First-principles data

Compound	Symmetry	Case	Functional	Remark	Result
one nickel atom on an unsupported, defect-free monolayer of InSe	-	-	RPBE on r2SCAN+rVV10 geometries	the same calculation in r2SCAN+rVV10 missed its lab check	adsorption energy at the most stable site, relative to the isolated atom (positive = bound) 3.20 eV; transition-state energy relative to the isolated atom, for passage through the sheet -1.80 eV
single Pt atom on free-standing monolayer 1H-MoSe2 with one Se of the top layer substituted by O	-	-	r2SCAN+rVV10	this method missed its lab check	adsorption energy at the most stable site, relative to the isolated atom (positive = bound) 3.00 eV; transition-state energy relative to the isolated atom, for passage through the sheet -0.73 eV; adsorption energy at the most stable site relative to bulk Pt, negative if more stable than the bulk 3.11 eV; energy of the penetration transition state referenced to bulk Pt 5.38 eV; energy at the most stable site relative to an adatom on the pristine sheet -0.02 eV; transition-state energy for passing through the sheet, relative to an adatom on the pristine sheet 2.25 eV
Al	Fm-3m	Ru-Ru pair (Ru on Al's site), 108-site supercell, 3.12 Å apart, on lattice sites 2.82 Å apart, sharing 4 host neighbours	r2SCAN	this method missed its lab check on indium's pairs in Cu and Ag; the interaction reaches far, so further shells and periodic images may matter; may not be converged with the k-mesh	pair binding energy (positive when binding is favorable) 0.055 eV
K adatom on free-standing 1H-MoS2 monolayer with a MoS_3 vacancy cut from the upper face, one Mo removed with three of its S neighbours	-	-	RPBE on r2SCAN+rVV10 geometries	the same calculation in r2SCAN+rVV10 missed its lab check	adsorption energy at the most stable site, relative to the isolated atom (positive = bound) 2.36 eV; transition-state energy relative to the isolated atom, for passage through the sheet 1.21 eV; energy at the most stable site relative to an adatom on the pristine sheet -1.14 eV; transition-state energy for passing through the sheet, relative to an adatom on the pristine sheet 2.43 eV